Computed values

PBEsol gives Pb substituting for Fe in FeIr3 (Pm-3m) (1 in 8) a density of states within about 0.4 eV of the Fermi level of 1.157 states/eV per atom, a spin polarisation near the Fermi level of 20.34 %, a net spin moment of the cell of 19.65 μB and a largest spin moment on one atom of 2.608 μB.
PBEsol predicts that Co4NiCu2 (R3m) has a density of states within about 0.4 eV of the Fermi level of 1.009 states/eV per atom, a spin polarisation near the Fermi level of -62.17 % and a largest spin moment on one atom of 1.685 μB.
HSEsol gives neutral Sn_Ag (site 6 of 7) in AuAg12Sn3 (Amm2) (calculated in a cell of 32 atoms) a density of states within about 0.4 eV of the Fermi level of 0.241 states/eV per atom.
HSE06 predicts that Ge_Sn in A15 Nb3Sn (1 of 8 replaced) has a density of states within about 0.4 eV of the Fermi level of 0.894 states/eV per atom.
r2SCAN+rVV10 predicts that Ga substituting for Ta in TaB2 (P-3m1) (1 in 18) has a density of states within about 0.4 eV of the Fermi level of 0.305 states/eV per atom.
r²SCAN predicts that HfWSi (Pnma) has a density of states within about 0.4 eV of the Fermi level of 0.367 states/eV per atom.
HSE12s predicts that mitrofanovite Pt3Te4 (R-3m) has a density of states within about 0.4 eV of the Fermi level of 0.277 states/eV per atom.
HSE06 gives neutral V_Sn in Sr2InSn (Fm-3m) (calculated in a cell of 32 atoms) a density of states within about 0.4 eV of the Fermi level of 0.528 states/eV per atom.
vdW-DF-C09 gives neutral V_P (next to 1 Au, 1 P and 2 Pd) in Pd3AuP8 (R-3) (calculated in a cell of 24 atoms) a density of states within about 0.4 eV of the Fermi level of 0.308 states/eV per atom.
SG4 predicts that neutral Vac_W in VW2B2 (P4/mbm) (calculated in a cell of 30 atoms) has a density of states within about 0.4 eV of the Fermi level of 0.425 states/eV per atom.
vdW-DF-C09 gives TiCr3CuTe8 (R3m) a density of states within about 0.4 eV of the Fermi level of 0.431 states/eV per atom, a spin polarisation near the Fermi level of 37.33 % and a largest spin moment on one atom of 2.901 μB.
LDA gives S substituting for C (site 2 of 2) in Zr5C3Sn2 (C2/m) (1 in 9) a density of states within about 0.4 eV of the Fermi level of 0.380 states/eV per atom.
HSE06 predicts that neutral V_In (site 2 of 3) in In4Bi3 (R-3) (calculated in a cell of 28 atoms) has a density of states within about 0.4 eV of the Fermi level of 0.349 states/eV per atom.
PBEsol gives Ti3V2Mo (Cmmm) (remark: not the ground state; doubtful) a density of states within about 0.4 eV of the Fermi level of 1.621 states/eV per atom and a highest zone-centre vibration of the computed cell of 265.0 cm⁻¹.
OFR2 gives neutral V_La in La3Pd2Ag (R-3c) (calculated in a cell of 24 atoms) a density of states within about 0.4 eV of the Fermi level of 0.888 states/eV per atom.
TM predicts that La substituting for Nb in Nb3S4 (P63/m) (8.33% La) has a density of states within about 0.4 eV of the Fermi level of 0.383 states/eV per atom.
r²SCAN gives neutral La_Mg (next to 4 Ca and 4 La) in Ca3Mg4La (P4/mmm) (calculated in a cell of 32 atoms) a density of states within about 0.4 eV of the Fermi level of 0.879 states/eV per atom.
HSE12s gives Zr2NbSi2 (P4/mbm) a density of states within about 0.4 eV of the Fermi level of 0.393 states/eV per atom.
HSEsol predicts that a neutral Ir vacancy in CaLaIr (Pnma) (24-atom cell) has a density of states within about 0.4 eV of the Fermi level of 0.539 states/eV per atom.
WC predicts that neutral Ta_Si in Ta2SiGe (Pmm2) (calculated in a cell of 32 atoms) has a density of states within about 0.4 eV of the Fermi level of 0.457 states/eV per atom.
HSE06 predicts that neutral Co_i in CaRuCoSi2 (I-4m2) (calculated in a cell of 25 atoms) has a density of states within about 0.4 eV of the Fermi level of 0.374 states/eV per atom.
OFR2 predicts that neutral V_Pd in SrPd2ZnGa (I-4m2) (calculated in a cell of 25 atoms) has a density of states within about 0.4 eV of the Fermi level of 0.449 states/eV per atom.
HSE06 gives neutral Sb_i in La3Sb (Pm-3m) (calculated in a cell of 32 atoms) a density of states within about 0.4 eV of the Fermi level of 0.856 states/eV per atom.
OFR2 predicts that neutral H_i in U2IrC2 (I4/mmm) (calculated in a cell of 25 atoms) has a density of states within about 0.4 eV of the Fermi level of 1.198 states/eV per atom, a spin polarisation near the Fermi level of 55.88 %, a net spin moment of the cell of 10.04 μB and a largest spin moment on one atom of 1.177 μB.
PBEsol gives S_O in La3BiO (R-3m) (1 of 9 replaced) a density of states within about 0.4 eV of the Fermi level of 1.044 states/eV per atom.
r2SCAN-L predicts that neutral V_Al (4-fold site) in SrMgAl3 (I-4m2) (calculated in a cell of 45 atoms) has a density of states within about 0.4 eV of the Fermi level of 0.344 states/eV per atom.
PBEsol predicts that Hf_Zr (3-fold site) in ZrWN2 (P-6) (11.1% Hf-doped) has a density of states within about 0.4 eV of the Fermi level of 0.161 states/eV per atom.
r2SCAN+SOC predicts that In7Sn2 (P-31m) (remark: doubtful) has a density of states within about 0.4 eV of the Fermi level of 0.454 states/eV per atom.
TM predicts that Cu2ZnAlSe4 (I-42m) has a density of states within about 0.4 eV of the Fermi level of 0.506 states/eV per atom.
PBEsol gives Ga_Al (14-fold site) in IrCuAl2 (Cmme) (1 of 24 replaced) a density of states within about 0.4 eV of the Fermi level of 0.097 states/eV per atom.
HSE06 predicts that Pt_Au (5-fold site) in Sr2Au3Sn4Ge (C222) (1 of 9 replaced) has a density of states within about 0.4 eV of the Fermi level of 0.295 states/eV per atom.
r²SCAN gives Nb4CoRu3Al2 (C2) a density of states within about 0.4 eV of the Fermi level of 0.801 states/eV per atom.